DFT results

Compound & Space group & System & Theory & Remark & Result \\
\hline
InSn(102) surface & P4/mmm & - & r²SCAN+rVV10 & perhaps lowered by a distortion & surface energy 0.53 J/m2 \\
MgMn(CO$_3$)$_2$ & R$\bar{3}$ & - & r²SCAN+U & - & shear modulus 58 GPa; Young's modulus 149 GPa \\
Na3In5F12 & Im-3 & wavelength: 633, thickness: 10 & r²SCAN+rVV10 & - & least plasma energy over polarisations 2.43 eV; ratio of the second-greatest to the greatest of the three principal plasma energies 1; width of the clear window above the lowest plasmon 0.00 eV; reflectance at 633 nm 23 %; plasmonic quality −ε1/ε2 at 633 nm 0.10; lightness L* 41 \\
CuCrSnS$_3$ & Pnma & - & HSE & - & theoretical least direct gap 1.44 eV \\
LiZrIrSn & F$\bar{4}$3m & - & r²SCAN+rVV10 & - & net magnetic moment 0.00 μB/atom \\
Zn$_2$P$_2$Se$_6$(01$\bar{1}$5) surface & R$\bar{3}$ & - & r²SCAN+rVV10 & - & surface energy 0.27 J/m2 \\
sulvanite-type Cu$_3$VTe$_4$ & - & temperature: 300, mass of: V, mass: 181.0 & Boltzmann equation in r²SCAN, with V's mass set to 181 & - & mean lattice thermal conductivity at 300 K by the Boltzmann equation in r2SCAN, with one element's mass changed 5.81 W/(m K); lattice thermal conductivity in its best direction at 300 K by the Boltzmann equation in r2SCAN, with one element's mass changed 5.81 W/(m K); lattice thermal conductivity in its worst direction at 300 K by the Boltzmann equation in r2SCAN, with one element's mass changed 5.81 W/(m K); ratio of the best direction's lattice thermal conductivity to the worst's at 300 K by the Boltzmann equation in r2SCAN, with one element's mass changed 1.00; mean lattice thermal conductivity with one isotope of each element at 300 K by the Boltzmann equation in r2SCAN, with one element's mass changed 5.88 W/(m K); mean width of the phonons, as a share of their frequency, at 300 K by the Boltzmann equation in r2SCAN, with one element's mass changed 1.09 % \\
Na3Ba2NbP4 & P-3m1 & - & HSE & - & theoretical least direct gap 0.99 eV; density 3.36 g/cm³; energy above competing phases 80 meV/atom \\
TiNb3Zn & I4mm & spin-orbit: if heavy & anisotropic Eliashberg theory in r²SCAN & - & superconducting temperature by anisotropic Eliashberg theory in r2SCAN, with any correction for spin-orbit coupling 10.7 K \\
Mg$_2$AlTi$_9$N$_{12}$ & P2/m & - & r²SCAN & - & shear modulus 201 GPa; Young's modulus 483 GPa \\
ThIrSn & P$\bar{6}$2m & - & LDA & - & formation energy -0.90 eV/atom \\
CuCoO2 & C2/m & - & Meep, on r²SCAN+U with the gap of HSE06 & - & wire-grid extinction ratio at 248 nm 9.8 dB; wire-grid transmittance at 248 nm 64 % \\